Computed values

* underdense amorphous InGaZnO4 of density 5.24 g/cm³, O atom (neighbours Ga at 1.85 Å (which has 4 O), In at 2.06 Å (4 O), In at 2.10 Å (4 O); 2.82 Å from the defect) at an O vacancy holding one H (charge -1; as H on metal; the missing O was bonded to 1 In and 2 Zn; nearest metals In at 1.7 Å, Zn at 1.8 Å, Zn at 1.9 Å, Zn at 2.5 Å and Zn at 3.2 Å): r2SCAN (remark: not checked against measurements; a learned potential made the glass; metals trap two of the electrons, and in HSE06 such forms are almost never as stable as charge +1; without the cell's charged background, about 0.2 eV higher per unit of positive charge; with the core hole its sign may differ) O 1s binding energy shift without final-state effects, relative to the O average in the defect-free film 0.18 eV, O 1s binding energy shift without final-state effects, relative to the same atom in the absence of the defect 0.32 eV